Simulation summary

When one impact of a neutral 25 eV Kr atom on dimerized Si(100) (2×1) with a single H chemisorbed on every dimer atom (θ = 0°, impact point 0.1 Å from the uppermost Si atom, impact parameter 0.58 Å to an H at +1.4 Å and 0.10 Å to an Si at 0 Å relative to the top, Ts = 0 K, at the instant of maximum projectile force) is calculated with RPBE on r²SCAN geometries (remark: not checked against measurements; one trajectory, not a mean), the potential energy (relative to the slab at rest and the projectile far away) is 9.17 eV. When one impact of a neutral 50 eV Ar atom on amorphous SiO₂ with a free OH surface concentration of 1.4 × 10¹⁴ cm⁻² (incident along the normal, aimed at a point 0.1 Å from the highest Si atom, on a line that passes 1.28 Å from O at the top and 1.96 Å from H 0.1 Å above the top, slab at 0 K, at the moment of the greatest force on the projectile) is calculated with r²SCAN (remark: not checked against measurements; one trajectory, not a mean; a learned potential made the glass), the potential energy (relative to the slab at rest and the projectile far away) is 24.08 eV.